K<sub>4</sub>Sc<sub>14</sub>Se<sub>21</sub> [C2/m] by DFT (r2SCAN) → computed E<sub>g</sub> 0.00 eV